Within r²SCAN+U+rVV10, GaMnO3F (#74) is found to have a theoretical density of 5.46 g/cm^3 and a formation energy ΔEcp relative to the most competing phases of 50 meV atom⁻¹.

Within r2SCAN, Mo7Ta (#123) is found to have a theoretical density of 11.13 g/cm^3, a formation energy ΔEcp relative to the most competing phases of 4 meV atom⁻¹, an energy of cohesion of 5.97 eV/atom and a DOS at the Fermi level of 0.43 per eV per atom.

Sn3Ru4Sc (#139) was studied in r2SCAN, where its theoretical density equals 10.29 g/cm^3, its formation energy ΔEcp relative to the most competing phases equals -14 meV atom⁻¹, its energy of cohesion equals 5.25 eV/atom and its DOS at the Fermi level equals 0.18 per eV per atom.

CrLaO4Cl (#14) was studied in r²SCAN+U, where its theoretical density equals 4.08 g/cm^3 and its formation energy ΔEcp relative to the most competing phases equals 14 meV atom⁻¹.

IrBa3N3 (#176) was studied in r²SCAN+rVV10, where its theoretical density equals 6.84 g/cm^3, its formation energy ΔEcp relative to the most competing phases equals 44 meV atom⁻¹, its energy of cohesion equals 4.76 eV/atom and its DOS at the Fermi level equals 0.30 per eV per atom.

Within r2SCAN, In2SbP (R3m) is found to have a theoretical density of 5.23 g/cm^3, a formation energy ΔEcp relative to the most competing phases of 65 meV atom⁻¹, an energy of cohesion of 2.93 eV/atom and a DOS at the Fermi level of 0.02 per eV per atom.

Within r²SCAN+U, CrNa2RbO4 (#121) is found to have a theoretical density of 3.31 g/cm^3 and a formation energy ΔEcp relative to the most competing phases of 6 meV atom⁻¹.

PbGaBa2N (#11) was studied in r²SCAN+rVV10, where its theoretical density equals 6.35 g/cm^3, its formation energy ΔEcp relative to the most competing phases equals 2 meV atom⁻¹, its energy of cohesion equals 3.83 eV/atom and its DOS at the Fermi level equals 0.11 per eV per atom.

Within r2SCAN, Sc3SbTe2 (#166) is found to have a theoretical density of 5.53 g/cm^3, a formation energy ΔEcp relative to the most competing phases of -2 meV atom⁻¹, an energy of cohesion of 4.48 eV/atom and a DOS at the Fermi level of 0.49 per eV per atom.

AlCoFeMn (#216) was studied in r2SCAN, where its theoretical density equals 6.85 g/cm^3, its formation energy ΔEcp relative to the most competing phases equals 134 meV atom⁻¹, its energy of cohesion equals 4.22 eV/atom and its DOS at the Fermi level equals 0.59 per eV per atom.

Within r2SCAN, BaIr2In5 (Immm) is found to have a theoretical density of 9.32 g/cm^3, a formation energy ΔEcp relative to the most competing phases of -14 meV atom⁻¹, an energy of cohesion of 3.95 eV/atom and a DOS at the Fermi level of 0.48 per eV per atom.

Within r2SCAN, C4N6 (Cmce) is found to have a theoretical density of 1.49 g/cm^3, a formation energy ΔEcp relative to the most competing phases of 716 meV atom⁻¹ and an energy of cohesion of 5.21 eV/atom.

Within r2SCAN, Nb3Bi3Sr2O14 (#2) is found to have a theoretical density of 6.32 g/cm^3, a formation energy ΔEcp relative to the most competing phases of 67 meV atom⁻¹ and an energy of cohesion of 5.63 eV/atom.

Within r2SCAN, Be13Zr (#226) is found to have a theoretical density of 2.77 g/cm^3, a formation energy ΔEcp relative to the most competing phases of -31 meV atom⁻¹, an energy of cohesion of 4.15 eV/atom and a DOS at the Fermi level of 0.19 per eV per atom. Experiment gives Be13Zr (Fm-3c) a density of 2.7 g/cm³ (ceramic, 298 K).

VZn2BiO6 (#2) was studied in r2SCAN, where its theoretical density equals 6.22 g/cm^3, its formation energy ΔEcp relative to the most competing phases equals 3 meV atom⁻¹ and its energy of cohesion equals 4.62 eV/atom.

Hf2Tb2O5Se2 (#139) was studied in r2SCAN, where its theoretical density equals 7.99 g/cm^3 and its formation energy ΔEcp relative to the most competing phases equals 21 meV atom⁻¹.

Within r2SCAN, Zn2SiO4 (Pnma) is found to have a theoretical density of 5.01 g/cm^3, a formation energy ΔEcp relative to the most competing phases of 61 meV atom⁻¹ and an energy of cohesion of 4.88 eV/atom. As measured, Zn2SiO4 (willemite, R-3) has a density of 4 g/cm³ (specific gravity).

Within optB86b-vdW, brizziite (NaSbO3) is found to have a theoretical density of 4.84 g/cm^3 and a formation energy ΔEcp relative to the most competing phases of -85 meV atom⁻¹. In experiments on it, the density is 4.8 g/cm³ (powder, commercial grade, about 95% pure).

Y3Pd2Zn9 (Immm) was studied in r2SCAN, where its theoretical density equals 7.27 g/cm^3, its formation energy ΔEcp relative to the most competing phases equals 12 meV atom⁻¹, its energy of cohesion equals 2.92 eV/atom and its DOS at the Fermi level equals 0.49 per eV per atom.

Within r²SCAN+U, VP2O6 (C2/c) is found to have a theoretical density of 3.30 g/cm^3.

Within r2SCAN, TaZr2C2 (#15) is found to have a theoretical density of 8.71 g/cm^3, a formation energy ΔEcp relative to the most competing phases of 48 meV atom⁻¹, an energy of cohesion of 7.73 eV/atom and a DOS at the Fermi level of 0.32 per eV per atom.

cubic double perovskite WMgBa2O6 was studied in r2SCAN, where its theoretical density equals 7.20 g/cm^3, its formation energy ΔEcp relative to the most competing phases equals -54 meV atom⁻¹ and its energy of cohesion equals 6.09 eV/atom.

CrAl2Li2SbO8 (#8) was studied in r²SCAN+U, where its theoretical density equals 4.57 g/cm^3 and its formation energy ΔEcp relative to the most competing phases equals -2 meV atom⁻¹.

Mn5Ge3 (P63/mcm) was studied in r2SCAN, where its theoretical density equals 7.30 g/cm^3, its formation energy ΔEcp relative to the most competing phases equals -32 meV atom⁻¹, its energy of cohesion equals 3.67 eV/atom and its DOS at the Fermi level equals 0.41 per eV per atom.